Computed values

## Hf10VSnSb4 (C2), phosphorus-for-antimony substitution (P_Sb), 1-in-8 replacement
r²SCAN results
lattice constant a: 12.25 Å
b-axis length: 10.93 Å
cell length c: 5.600 Å
average distance from the dopant site to its 10 nearest neighbors: 2.946 Å
change in cell volume per atom: -1.503 %